DFT results

[PBEsol] monoclinic BiIn2SbTe4 in P2/m, no. 10, neutral V_Bi, 32-atom cell, from the pure elements (remark: doubtful): formation enthalpy = 0.43 eV